Computed values

Within r²SCAN, substitution of Si by Mn at the coincidence interface formed by the Si-terminated (111) surface of CoSi2 and the (0001) surface of β-Si3N4 (areal solute density 1/0.49 nm⁻², commensurate 4:1 surface cells, θ = 0°, ε(Si3N4) = -1.2%, -1.2%) (remark: this method missed its lab check; an idealized interface, with no sites tried inside the Si3N4; the fracture surfaces are metastable) is found to have a change in Griffith work of interfacial separation per solute atom (Rice-Wang, negative if embrittling), solute on the CoSi2 fracture surface of -0.43 eV and a solute-induced change in the work of separation per unit area, with the solute left on the CoSi2 fracture surface of -0.14 J/m2.

gaseous SiH3Cl (name: chlorosilane) was studied in binary-encounter-Bethe (BEB) theory on Hartree-Fock orbitals with an ωB97M-V threshold (remark: not checked against measurements), where its σ_ion (total, electron impact, 12 eV) equals 0.0841 Å², its σ_ion (total, electron impact, 15 eV) equals 0.882 Å², its σ_ion (total, electron impact, 20 eV) equals 2.83 Å², its σ_ion (total, electron impact, 30 eV) equals 5.42 Å², its σ_ion (total, electron impact, 50 eV) equals 7.25 Å² and its σ_ion (total, electron impact, 70 eV) equals 7.46 Å².

Within HSE06 on r2SCAN geometries, 3.0×10²¹ cm⁻³ Sb-doped SiC (polytype 4H, P63mc, C-site dopant fraction 6.25%) (uncharged dopants in a regular array, each on a hexagonal site next to 4 silicon atoms, r2SCAN lattice as before doping, 3m symmetry at the dopant, SOC ignored) (remark: not checked against measurements; another form is close in energy, and other methods may prefer it; the valence band edge is ill-defined) is found to have a computed mean energy of the second-lowest minority-spin impurity band in the gap (above the valence band edge) of 1.19 eV, a computed bottom of the second-lowest minority-spin impurity band in the gap (above the valence band edge) of 0.080 eV, a computed top of the second-lowest minority-spin impurity band in the gap (above the valence band edge) of 1.98 eV, a filling of the second-lowest minority-spin impurity band in the gap of 100 %, a share on Sb of the second-lowest minority-spin impurity band in the gap of 45 % and a projection of the second-lowest minority-spin in-gap impurity band onto the atoms adjacent to Sb of 19 %.

Within ωB97X-D3(BJ), the gas-phase ligand exchange MoO2Br2 + SiCl4 → MoO2BrCl + SiBrCl3 is found to have a singlet TS entropy relative to isolated reactants (T = 298 K, p = 1 bar) of -174.3 J/(mol K) and a change in zero-point energy on going from the free reactants to the singlet transition state of 1.5 kJ/mol.

Within r2SCAN+rVV10//rev-vdW-DF2, the reaction Al(dmap)* → Al* + dmap* on Ni(111) (dmap: 1-dimethylamino-2-propoxide) (remark: the same calculation in rev-vdW-DF2 missed its lab check; DFT didn't follow the whole path) is found to have an energy barrier for the surface reaction from the adsorbed initial state of 1.53 eV.

Within r2SCAN on r2SCAN+rVV10 geometries, a Ti atom (bonded to 4 F, and to 2 O of the surface) of intact adsorbed TiF4 on amorphous SiO2 with a surface OH density of 4.1 nm⁻² (θ = 0.69 nm⁻²) (remark: one small patch, and a learned potential made the glass; the surface is metastable, as it has a lower form; less sure, as electrons probably drifted into a level that the hole pulls down) is found to have a Q_Bader of Ti (final state, incl. core-hole charge) of 2.29 e and a Bader electron gain ΔN of the adsorbate in response to core ionization (overestimates the transferred charge) of 0.35.

Within PBEsol, a F-on-P substitution (FP) in cubic indium phosphide (F-43m) (defect charge +2, F relaxes away from the ideal site) (remark: rough, as an atom is too loosely held to be harmonic) is found to have a smallest eigenvalue of the on-site force-constant matrix of F of 1.1 eV/Å², an on-site force constant of F along the intermediate principal axis of 2.5 eV/Å² and a F self-force constant along the stiffest principal axis of 5.5 eV/Å².

the elementary step *SiN → *N + *Si on the Al/Ir-terminated (110) surface of IrAl was studied in harmonic transition-state theory on RPBE//rev-vdW-DF2, where its log10 of the forward rate constant in s⁻¹ at 200 °C equals 5.2, its log10 of the forward rate constant in s⁻¹ at 300 °C equals 6.6, its log10 of the forward rate constant in s⁻¹ at 400 °C equals 7.6 and its lg(k_rev/s⁻¹) at 300 °C, site-normalised, unit coverages equals 8.8.

TaF5 adsorbed on the bare (111) facet of Cu (associative (non-dissociative) adsorption at 1.14 nm⁻²) was studied in vdW-DF2 (remark: the same calculation in r2SCAN+rVV10 missed its lab check; counts from the monomer, though the vapour can be largely dimers), where its Ead (negative values indicate attraction to the surface) equals -0.31 eV.

the reaction CCCCC* → CCC* + C2* on Si-terminated C54-TiSi2(111) was studied in rev-vdW-DF2 (remark: not checked against measurements; the surface itself rearranges), where its ΔEr (each adsorbed species calculated separately) equals 0.43 eV.

Within ωB97X-D3(BJ), gaseous ZrF3(NH2)⁻ (doublet, anion of: amidotrifluorozirconium) is found to have a ZPVE of 0.793 eV, a harmonic wavenumber of the lowest-frequency vibration of 84 cm-1 and a harmonic wavenumber of the highest-frequency mode of 3661 cm-1.

Vacancy-assisted Ag migration in molybdenum mononitride (Pnma) (substituting for Mo, with an Mo vacancy partner, cell setting b < c < a) was studied in r²SCAN (remark: not checked against measurements; the perfect host can distort, which makes this less sure; a structure wasn't relaxed in its final electronic state), where its impurity–vacancy binding energy (positive if attractive) equals 0.57 eV.

Slip by 1/2[1-10] on (111) in Ag (Fm-3m) was studied in RPBE on r2SCAN geometries (remark: not checked against measurements), where its unstable stacking-fault energy, relaxed only along the normal equals 252 mJ/m².

Within transition-state theory on CCSD(T)//PBE0-D3(BJ), the gas-phase reaction GeH3(iBu) → GeH2 + isobutane (remark: not checked against measurements) is found to have a lg(k∞/s⁻¹) at T = 200 °C of -13.2, a lg(k∞/s⁻¹) at T = 300 °C of -8.5 and a lg(k∞/s⁻¹) at T = 400 °C of -5.2.

Within PBEsol ΔSCF on r2SCAN+rVV10 geometries, a surface Ga atom (bonded to 3 N, and to Cl of the adsorbate; level with the adsorbate-free surface's top heavy atom) beside reacted SiH2Cl2 (split into ClH2Si (on Ga and N) and Cl (on Ga)) on clean GaN(10-10) slab (θ = 1.01 nm⁻²) (remark: its lab check passed, but had no case like this; other products may be lower) is found to have a gallium 2p3/2 core-electron binding energy shift (ΔCEBE) from the same level in the substrate of 0.86 eV.

the Cl-transfer step from adsorbed SiCl(CH3)3 to the W(110) surface, SiCl(CH3)3* → Si(CH3)3* + Cl* was studied in optB88-vdW//rev-vdW-DF2 (remark: not checked against measurements), where its ΔEr (each adsorbed species calculated separately) equals -1.29 eV.